Simulation summary

formula & space group & system & theory & remark & highest Γ-point phonon frequency [cm-1] \\
\hline
Ti$_4$ZrV$_3$C$_4$ & R3m & - & PET-OMAD-S (machine-learned potential) & without LO-TO splitting & 713 \\
CoPt4Ni & P4/mmm & - & HISS & without LO-TO splitting & 249 \\
ordered Ge$_{0.125}$Si$_{0.875}$ & Cm & - & GFN1-xTB (tight binding) & without LO-TO splitting & 442 \\
ZrPt$_2$Se$_4$Te$_2$ & P$\bar{3}$m1 & - & r²SCAN+rVV10 & without LO-TO splitting & 256 \\
LaAg$_2$Al$_2$ & I4/mmm & +1% uniaxial strain along [110] & MACE-MPA-0 (machine-learned potential) & without LO-TO splitting & 298 \\
TiCu2Al & Fm-3m & +2% biaxial strain in the (110) plane, other dimensions held & PET-OMAD-S (machine-learned potential) & without LO-TO splitting & 273 \\
Li$_2$SnGeTe$_4$ & Fmm2 & - & PET-OMat-S (machine-learned potential) & without LO-TO splitting & 313 \\
RbBe$_2$F$_5$ & C2 & +6.75% shear strain between [001] and [010] & DFT-PBEsol & without LO-TO splitting & 951 \\
Al$_6$PAs$_3$Sb$_2$ & P3m1 & - & DFT-r2SCAN & without LO-TO splitting & 437 \\
diiron boride & C2/m & - & DFT-PBEsol & without LO-TO splitting & 703 \\
IrAg$_2$CuAl$_4$ & P3m1 & +1.6% uniaxial strain along [11-20], other dimensions held & DFT-PBEsol & without LO-TO splitting & 367 \\
MgCd$_2$Zn$_5$Se$_8$ & P3m1 & - & PET-OMat-S+D3(BJ) (machine-learned potential) & without LO-TO splitting & 322 \\
barium yttrium tantalate & C2/m & - & DFT-PBEsol & without LO-TO splitting & 804 \\
ZnHgSn$_2$O$_6$ & R3 & on the lattice of ZnHgPb2O6 & DFT-PBEsol & without LO-TO splitting & 562 \\
Ba$_2$HfOS$_3$ & Immm & - & DFT-PBEsol & without LO-TO splitting & 386 \\
Sr$_2$PdZnN & P4/mmm & - & HSE12 & without LO-TO splitting & 618 \\
ordered In$_{0.5}$Ga$_{0.5}$Se & R3m & - & HSE06+D3(BJ) & without LO-TO splitting & 306 \\
Cu$_2$Al & C2/m & - & PET-MAD-S 1.6 (machine-learned potential) & without LO-TO splitting & 335 \\
Sc$_2$TiGeN & P4/mmm & - & PET-OMat-S (machine-learned potential) & without LO-TO splitting & 590 \\
Mg3NCl2I & Pm & - & DFT-PBEsol & without LO-TO splitting & 616 \\
LuBiO$_4$ & P2/c & - & DFT-HSE06 & doubtful; without LO-TO splitting & 679 \\
PoSe$_2$ & C2/m & - & optB86b-vdW & doubtful: it relaxed to a cell whose proportions differ from the given one's by over 8%; without LO-TO splitting & 157 \\
BaCa$_2$P$_2$ & P$\bar{3}$m1 & -1.5% uniaxial strain along [11-20] & DFT-PBEsol & without LO-TO splitting & 251 \\
Hg$_2$Zn$_4$S$_3$Se$_3$ & P3m1 & -1% uniaxial strain along [0001] & DFT-PBEsol & without LO-TO splitting & 331 \\